First-principles data

(101)-oriented alpha-cristobalite SiO$_2$ with 4.9 Q3 Si-OH surface sites per nm², band of the symmetric Si-C stretch of CH3 bonded to Si (mixed with the symmetric Si-O stretch of O bonded to two Si; one mode per cell) at the reacting site before the step O-SiMe3* + SiH(NMe2)3 → O-SiH(NMe2)2* + SiMe3(NMe2) (earlier: SiMe3(NMe2) binds at O-H and loses NMe2 as HNMe2), supercell cross-section 1.6 nm²
functional: rev-vdW-DF2
remark: such values missed their lab check in r2SCAN+rVV10; less sure, as it couples to atoms that were held
harmonic normal-mode frequency: 579 cm-1